DFT results

P diffusion along the (20-21)[1-210] symmetric tilt grain boundary in hcp Ru
functional: r2SCAN
remark: this method missed its lab check
segregation energy from its most stable site in bulk Ru (negative if bound): -1.37 eV